Calculated properties

compound & symmetry & case & theory & remark & result \\
\hline
Hf0.5Zr0.5O2:(Sc,Nb) in the polar Pca2₁ phase, on 12.5% and 12.5% of cation sites respectively & - & stress-free, one quasi-random Hf12Zr12Sc4Nb4O64 cell, uniform polarization reversal with the polar and spacer layers swapping roles & HSE06 on r²SCAN+rVV10 geometries & not checked against measurements; may be too low, as this method's own top may lie elsewhere; another path to the same state is lower & ΔE_sw (switching barrier) 32.2 meV per formula unit \\
triply charged cation [Ti(H2O)6]³⁺ in water & - & octahedral, doublet & B3LYP-D4/C-PCM with 12 explicit outer waters & - & ⟨r(Ti–OH2)⟩ 2.066 Å; ⟨n_HB⟩ donated to outer-shell waters 11.5; mean count of accepted hydrogen bonds from outer-sphere water 1 \\
YRu2Si2 & I4/mmm, No. 139 & (001) top surface, current in that plane and perpendicular to [100], single crystal with fully diffuse surfaces & r²SCAN + a Boltzmann size-effect model & not checked against measurements; its bulk resistivity comes from a calculation that missed its lab check & resistivity of a 5 nm wide square wire at 295 K 58.6 μΩ cm; resistivity of a 10 nm wide square wire at 295 K 37.7 μΩ cm; resistivity of a 20 nm wide square wire at 295 K 27.4 μΩ cm \\
vacancy-compensated Sr-doped Pca2₁ HfO2, Sr on 3.12% of cation sites and vacancies on 1.56% of O sites & - & (111) film at +2% biaxial strain, one quasi-random Hf31SrO63 cell, uniform polarization reversal with the polar and spacer layers swapping roles & DFT-PBEsol & not checked against measurements; another path to the same state is lower & ΔE_sw (switching barrier) 65.0 meV per formula unit \\